Computed values

optB88-vdW gives tetragonal Pd6InSb (space group I4/mmm) (remark: doubtful: it includes the strain energy of another functional's geometry) a formation energy per atom of -0.24 eV/atom.
DFT (r2SCAN) gives the point defect Re_Mn in cubic Mn3Co8Si5 (space group Pm-3m) (substituted fraction x = 1/6) an a of 5.603 Å, an average nearest-neighbor distance at the 8-coordinate dopant site of 2.460 Å and a relative variation of the volume per atom of 1.706 %.
hybrid DFT (HSE06) gives a trigonal SrPtPoO6(11-20) slab (space group P312) (film thickness 10.8 Å) an electron affinity χ of 5.37 eV.
DFT (r2SCAN) gives the neutral point defect Vac_Se in a sheet of In2SeS (supercell of 32 atoms) an out-of-plane distance between the outermost atoms of 5.424 Å, a mean outward relaxation of the nearest neighbours around the defect of -0.275 Å and a maximum host-atom displacement of 0.348 Å.
DFT (PBEsol) gives cubic Co11Pb4Si (space group Pm-3m) a volume of 13.3 Å3/atom.
r²SCAN-L gives tetragonal Zr4NS (space group I41md) a DOS within ~0.4 eV of E_F of 0.530 states/eV per atom.
DFT (r2SCAN) predicts that the point defect Te_Cu (site 2 of 2) in orthorhombic copper selenophosphate (space group Pmn21) (substituted fraction x = 1/12) has a substitution energy of 2.35 eV.
BEEF-vdW gives the point defect Nb_Hf in half-Heusler HfIrSb (substituted fraction x = 1/16) a total magnetic moment per cell of 0.923 μ_B and a highest spin magnetic moment among all atomic sites of 0.521 μ_B.
DFT (r2SCAN) gives the neutral point defect Vac_Pd (13-fold site) in tetragonal Zr3Pd2Zn (space group P4mm) (supercell of 24 atoms) a DOS within ~0.4 eV of E_F of 0.765 states/eV per atom.
DFT-LDA gives the (10-10) surface of PdPtSb2 (space group P-3m1) (7.1 Å film) a computed energy gap of 0.00 eV.
DFT (r2SCAN) gives an orthorhombic titanium monosilicide(100) slab (space group Cmmm) (film thickness 16.2 Å) a mean nearest-neighbor separation of 2.624 Å, a film thickness measured between the outermost atomic centers of 14.61 Å and a minimum atomic pair distance r_min of 2.600 Å.
PET-OMat-S (machine-learned potential) predicts that the point defect Sb_Te in tetragonal Pd2MnTe4 (space group I41/amd) (substituted fraction x = 1/16) has a substitution energy of 0.29 eV.
DFT (r2SCAN) gives the (010) surface of VS (space group Pnma) (9.5 Å film) a work function φ of 4.24 eV.
optB88-vdW gives monoclinic VMo3B4 (space group Pm) a computed energy gap of 0.00 eV.
AM05 gives Ti2WAl (space group Fm-3m) a DOS within ~0.2 eV of E_F of 0.700 states/eV per atom and a Fermi-surface average of v_F of 3.167 10⁵ m/s.
DFT (r2SCAN) gives a (110)-cut slab of Ti3Co2Cu (ca. 8 Å thick) (remark: doubtful) a magnetic moment per atom of 0.02 μB/atom.
DFT (PBEsol) predicts that a rhombohedral AgZn2Ga(11-20) slab (space group R3m) (film thickness 4.4 Å) has a DOS within ~0.2 eV of E_F of 0.380 states/eV per atom.
DFT (PBEsol) gives the neutral point defect Va_Ti (14-fold site) in trigonal Ti2V5W5 (space group P3m1) (36-atom cell, μ_i = μ_i(pure element)) a formation energy of 3.40 eV.
hybrid DFT (HSE06) gives the (110) surface of AgAuSn (space group F-43m) (9.0 Å film) (remark: doubtful: it includes the strain energy of another functional's geometry) a surface energy per unit area of 0.66 J m-2.
DFT (PBEsol) predicts that the point defect Ge_O (site 2 of 2) in paramelaconite (Cu4O3) (doped with 16.7% germanium) has a DOS within ~0.4 eV of E_F of 0.387 states/eV per atom, a total magnetic moment per cell of 0.000 μ_B and a highest spin magnetic moment among all atomic sites of 0.000 μ_B.
DFT (PBEsol) predicts that the point defect Bi_Ge in monoclinic RbGeFBr2 (space group P21/m) (substituted fraction x = 1/6) has a total magnetic moment per cell of 1 μ_B and a highest spin magnetic moment among all atomic sites of 0.136 μ_B.
MS2 predicts that the neutral point defect Vac_Al (site 5 of 6) in trigonal Al6P2As3Sb (space group P3m1) (48-atom cell, μ_i = μ_i(pure element)) (remark: doubtful: it includes the strain energy of another functional's geometry) has a formation energy of 3.79 eV.
DFT (r2SCAN) predicts that a (11-20) film of LaAuAs (about 9 Å thick (on the ordered crystal's own axes), with Cu for the outermost Au) has a DOS within ~0.2 eV of E_F of 0.761 states/eV per atom.
r²SCAN+SOC predicts that the point defect Pb_As in tetragonal PdAsO4 (space group I41md) (substituted fraction x = 1/6) has a DOS within ~0.4 eV of E_F of 0.287 states/eV per atom.
hybrid DFT (HSE06) predicts that the point defect Zn_Cu in tetragonal BaCu2O2 (space group I41/amd) (substituted fraction x = 1/12) (remark: doubtful: the moment doesn't fit the electron count, so bands are partly filled on this k-mesh) has a computed largest spacing between adjacent energy levels near the Fermi level of 2.249 eV, a computed HOMO-LUMO gap of 0.000 eV, a total magnetic moment per cell of 0.737 μ_B and a highest spin magnetic moment among all atomic sites of 0.118 μ_B.
DFT (r2SCAN) predicts that Mo substituting for Co in CsCl-type CoSi (space group Pm-3m) (1 in 16) has an a of 2.780 Å, an average nearest-neighbor distance at the 8-coordinate dopant site of 2.462 Å and a relative variation of the volume per atom of 1.832 %.
HSE06+D3(BJ) predicts that triclinic AuAsS4 (space group P-1) has a computed largest spacing between adjacent energy levels near the Fermi level of 1.914 eV and a computed HOMO-LUMO gap of 1.914 eV.
HSE12s gives the (010) surface of RaS2 (space group C2/c) (9.6 Å film) an ionisation energy of 4.89 eV.
DFT-LDA predicts that the point defect Ge_N in orthorhombic Sn2CN2O (space group Pccn) (substituted fraction x = 1/16) has a total magnetic moment per cell of 1 μ_B and a highest spin magnetic moment among all atomic sites of 0.420 μ_B.
DFT (PBEsol) gives the point defect Si_Ge in Heusler FeCo2Ge (space group Fm-3m) (substituted fraction x = 1/8) an a of 5.638 Å, an average nearest-neighbor distance at the 8-coordinate dopant site of 2.407 Å and a relative variation of the volume per atom of -0.669 %.
DFT-LDA gives an orthorhombic MgHg2Se3(100) slab (space group Imm2) (film thickness 8.6 Å) an electron affinity χ of 4.68 eV.
DFT (r2SCAN) gives a MgZn2-type Mg2Eu(10-10) slab (film thickness 5.4 Å) a surface energy per unit area of 0.67 J m-2.